PBE+D3(BJ) gives a nanosheet of Fe1 S1 (P4/nmm) (2L) (remark: doubtful) an average distance from each atom to its closest neighbor of 2.160 Å, an out-of-plane distance between the outermost atoms of 7.410 Å and an average layer spacing d_avg of 4.958 Å.